Task: estimate the PBEsol result for the (111) surface of antifluorite dilithium selenide (17.2 Å thick layer).
Answer: specific surface energy 0.33 J/m²

Q: What does rev-vdW-DF2 give for the (010) surface of Hf2W2N5 (#12) (6.4 Å thick layer)?
A: The theoretical VBM–CBM gap is 0.00 eV.

Q: What does PBE give for a film with its surfaces parallel to the (0001) planes of Ir2Ni (≈13-Å-thick layer, film plane {111} in the underlying cubic frame, outermost Ir exchanged for Rh)?
A: The average nearest-neighbor distance is 2.572 Å, the separation of the outermost nuclei along the surface normal is 10.47 Å and the first-neighbor distance from a substitutional site to the film's host atoms is 2.557 Å.

Q: What does r2SCAN give for the (110) surface of chalcopyrite cadmium tin diphosphide (#122) (4.2 Å thick layer)?
A: The specific surface energy is 0.59 J/m².

Task: estimate the PBEsol result for the (010) surface of magnesium silicon arsenide (MgSiAs2) (#33) (12.6 Å thick layer).
Answer: conduction band minimum below the vacuum level 4.02 eV

Q: What does PBEsol give for the (11-20) surface of InGaNAs (R3m) (5.4 Å film)?
A: The conduction band minimum below the vacuum level is 4.58 eV.

Q: What does LDA give for the (100) surface of VIrO4 (Cmmm) (6.3 Å film)?
A: The average nearest-neighbor distance is 1.858 Å, the z_max − z_min of the slab's atomic positions is 5.977 Å and the minimum interatomic distance is 1.727 Å.

Task: estimate the PET-MAD-S 1.6 (machine-learned potential) result for W6C5 (#12).
Answer: frequency of the lowest Γ-point optical mode (negative values denote imaginary frequencies) 84.73 1/cm

Q: What does LDA give for the (11-20) surface of Si3CGe2 (#156) (5.4 Å thick layer) (remark: doubtful: it includes the strain energy of another functional's geometry)?
A: The specific surface energy is 0.91 J/m².

Q: What does PBEsol give for K5AuAsP (#186)?
A: The volume is 32.5 Å^3/atom.

Q: What does LDA give for a neutral O-site vacancy (site 2 of 3) in chromic anhydride (CrO3) (#40) (supercell of 32 atoms, under oxygen-rich conditions) (remark: doubtful: it includes the strain energy of another functional's geometry)?
A: The formation energy is 1.36 eV.

Task: estimate the r2SCAN+rVV10 result for a neutral W vacancy in WMoS2Te2 (P3m1) (24-atom cell, from the pure elements) (remark: doubtful: it includes the strain energy of another functional's geometry).
Answer: formation energy 3.33 eV

Q: What does SevenNet-0 (machine-learned potential) give for a neutral S-on-Fe antisite in marcasite ferrous disulfide (in-plane strain: +2% biaxial, plane: (001), cell size: 24 atoms, μ_Fe at the Fe-rich limit)?
A: The formation energy is 4.43 eV.

Q: What does HSE06@PBE give for Ga2AlP3 (P3m1)?
A: The theoretical lowest direct bandgap is 2.842 eV.

Task: estimate the MACE-MPA-0 (machine-learned potential) result for ordered Ta0.6Nb0.4C (#139).
Answer: E_f -0.60 eV atom⁻¹

Q: What does LDA give for LaCu2InO4 (#12) (remark: doubtful)?
A: The harmonic mean of the directional hole effective masses is 2.885 m_0.

Q: What does PBE give for the (100) surface of LuNi2B2C (I4/mmm) (3.5 Å film)?
A: The average nearest-neighbor distance is 1.806 Å, the z_max − z_min of the slab's atomic positions is 2.025 Å and the minimum interatomic distance is 1.477 Å.

Task: estimate the HSE06@PBE result for a two-dimensional crystal of cadmium dichloride (CdCl2) (#166) (number of layers: 1).
Answer: conduction band minimum below the vacuum level 3.71 eV

Task: estimate the r2SCAN+rVV10 result for a two-dimensional crystal of Ti2CTe2 (#139) (3 ML).
Answer: density of states within about 0.2 eV of the Fermi energy 0.660 states/eV per atom

Task: estimate the PBEsol result for ordered Ba0.25Sr0.75F2 (#221).
Answer: longitudinal wave velocity of the polycrystalline aggregate 4.979 km/s, transverse elastic wave velocity in the polycrystal 2.643 km/s and θD^el 343.5 K

Task: estimate the PBE result for a two-dimensional crystal of Hf3S5Te.
Answer: ionization potential (IP) 5.84 eV

Q: What does r2SCAN give for the (11-20) surface of IrAl3 (#166) (8.6 Å thick layer)?
A: The work function Φ is 4.32 eV.

Task: estimate the PBE result for the (11-20) surface of trilithium arsenide (Li3As) (#191) (11.3 Å thick layer).
Answer: specific surface energy 0.52 J/m²

Task: estimate the PET-OMAD-S (machine-learned potential) result for the (10-10) surface of HfZrC2 (R-3m) (5.7 Å film).
Answer: specific surface energy 3.74 J/m²